r2SCAN+U+rVV10 shifted to the HSE06 gap run on CdFe2I6Cl2 (P-3) finished: theoretical absorption onset relative to the band gap = 0.19 eV, direct absorption onset at α = 10 μm⁻¹ = 2.40 eV, direct absorption coefficient at 589 nm = 0.00 per μm, η_max of an ideal 0.5 μm thick solar cell (direct transitions only) = 15.5 %
r2SCAN+U run on Co1 La5 O16 Re3 (P1̄) finished: hole mass 11° off the c-axis = 4.5 m_e, hole eff. mass (21° from [11̄0]) = 10 m_e, hole eff. mass (21° from [110]) = 17 m_e
r2SCAN meta-GGA run on banalsite (Na₂BaAl₄Si₄O₁₆) (Iba2) finished: number of 2p electrons per oxygen atom in filled states = 5.2, occupied O 2p band centre relative to the VBM = -2.17 eV
r2SCAN+rVV10 run on As4 Cd2 Ge1 Sn1 (I4̄) finished: Pugh ratio (K/G) = 2.19, speed of longitudinal sound waves = 4.17 km/s, shear wave velocity = 2.22 km/s, average sound speed v_avg = 2.48 km/s, Debye temperature (Θ_D) = 248 K, amorphous limit of the lattice thermal conductivity = 0.54 W m-1 K-1
r2SCAN meta-GGA run on quaternary Heusler CrFeCoGa (F-43m) finished: imaginary part of the dielectric constant due to interband transitions at 0.5 eV = 9.3, imaginary part of the dielectric constant due to interband transitions at 0.75 eV = 33, imaginary part of the dielectric constant due to interband transitions at 1 eV = 52, imaginary part of the dielectric constant due to interband transitions at 1.25 eV = 35, imaginary part of the dielectric constant due to interband transitions at 1.5 eV = 33, imaginary part of the dielectric constant due to interband transitions at 2 eV = 33
r2SCAN meta-GGA run on CaMgCu2Si2 (P-3m1) finished: Mg quadrupolar coupling magnitude = 2.15 MHz, Mg NQR frequency ν_NQR (highest line) = 0.645 MHz, electric field gradient (EFG) V_zz at copper nuclei = 4.04 ×10²¹ V/m², asymmetry parameter η of the Cu EFG tensor = 0.00, Cu quadrupolar coupling magnitude = 21.5 MHz, Cu NQR frequency ν_NQR (highest line) = 10.7 MHz
r2SCAN meta-GGA run on Ir2 Mg2 Rh1 Sn1 Y3 (Amm2) finished: second-order elastic constant C11 = 131 GPa, second-order elastic constant C12 = 90.3 GPa, second-order elastic constant C13 = 81.7 GPa, second-order elastic constant C22 = 139 GPa, second-order elastic constant C23 = 79.0 GPa, second-order elastic constant C33 = 145 GPa
r2SCAN+U run on Cu2 F6 Y1 (C2/m) finished: net magnetization = 0.11 μB/atom
r2SCAN meta-GGA run on Mg7(HAsO4)4(AsO4)2 (P-1) finished: bulk elastic modulus = 95 GPa
r2SCAN+rVV10 run on Na3TcCl8 (C222) finished: mean atomic volume = 25.3 Å³ per atom
r2SCAN meta-GGA run on Au6 Bi2 Ge1 (P3̄m1) finished: first-neighbor distance r(Au–Ge) = 2.61 Å, first-neighbor distance r(Au–Bi) = 3.16 Å
r2SCAN meta-GGA run on AgZn2Ga8 (C2/m) finished: absorption cross section per unit volume of a small sphere in water from 400 to 700 nm = 6.8 μm²/μm³, absorption cross section per unit volume of a small sphere in water from 700 to 1350 nm = 2.4 μm²/μm³
r2SCAN meta-GGA run on ordered ScSn₀.₅Ge₀.₅ (P2₁/m) finished: number of 4s electrons per germanium atom in filled states = 1.4, E_F-referenced center of mass of the occupied Ge 4s partial DOS = -8.85 eV, number of 4p electrons per germanium atom in filled states = 3.2, E_F-referenced center of mass of the occupied Ge 4p partial DOS = -2.85 eV
HSE06 hybrid DFT run on Ag1 Ce1 Fr2 I6 (Fm3̄m) finished: theoretical bandgap = 3.79 eV
r2SCAN meta-GGA run on Ir1 Ti1 V2 (P4₂/mmc) finished: V–V nearest-neighbor distance = 2.38 Å, Ti–Ti nearest-neighbor distance = 2.45 Å, first-neighbor distance r(V–Ir) = 2.68 Å
r2SCAN meta-GGA run on AgZn8Ga2 (C2/m) finished: density of states at the Fermi energy = 0.21 per eV per atom